Calculated properties

Within DFT (PBEsol), a (110)-oriented surface of In2AlAs3 (C222_1) (16.9 Å slab) is found to have a mean nearest-neighbour (NN) spacing of 2.550 Å, a film thickness t from the outermost nuclear positions of 15.53 Å and a shortest interatomic contact of 2.455 Å.

A (11-20)-oriented surface of BaAuGe (P-6m2) (6.7 Å slab) was studied in r2SCAN meta-GGA, where its mean nearest-neighbour (NN) spacing equals 2.803 Å, its film thickness t from the outermost nuclear positions equals 4.496 Å and its shortest interatomic contact equals 2.487 Å.

Within r2SCAN meta-GGA, a (10-10)-oriented surface of Al5Si (P-62m) (16.9 Å slab) is found to have a mean nearest-neighbour (NN) spacing of 2.741 Å, a film thickness t from the outermost nuclear positions of 15.22 Å and a shortest interatomic contact of 2.694 Å.

Within HSE06 hybrid DFT, a (10-10)-oriented surface of phenacite-type Ge3N4 (13.9 Å slab) is found to have a mean nearest-neighbour (NN) spacing of 1.812 Å, a film thickness t from the outermost nuclear positions of 14.04 Å and a shortest interatomic contact of 1.733 Å.